DFT results

## monoclinic ordered P₂Se₀.₇₅S₀.₂₅ (Cm, No. 8)
vdW-DF3-opt2 results
ΔH_mix relative to P₂Se (P21/m) and P₂S (P21/m): 0.051 meV per atom